First-principles data

V6GaAl (Amm2)
functional: DFT-r2SCAN
ρλ figure of merit along the worst transport axis: 31.5 ×10⁻¹⁶ Ω m²

PdAu2In2 (R-3m)
functional: DFT-r2SCAN
ρλ figure of merit along the worst transport axis: 13.0 ×10⁻¹⁶ Ω m²

WB2 (Pmmn)
functional: DFT-r2SCAN
ρλ figure of merit along the worst transport axis: 21.9 ×10⁻¹⁶ Ω m²

Ti2AuZn6 (Cmmm)
functional: DFT-r2SCAN
ρλ figure of merit along the worst transport axis: 33.3 ×10⁻¹⁶ Ω m²

MgPdAuGa (Pmmm)
functional: DFT-r2SCAN
ρλ figure of merit along the worst transport axis: 10.2 ×10⁻¹⁶ Ω m²

MgCu5Zn4 (P4/mmm)
functional: DFT-r2SCAN
ρλ figure of merit along the worst transport axis: 9.74 ×10⁻¹⁶ Ω m²

LiTaH4 (P4/mmm)
functional: DFT-r2SCAN
ρλ figure of merit along the worst transport axis: 188 ×10⁻¹⁶ Ω m²

Mg6Zn5Sn (Immm)
functional: DFT-r2SCAN
ρλ figure of merit along the worst transport axis: 10.9 ×10⁻¹⁶ Ω m²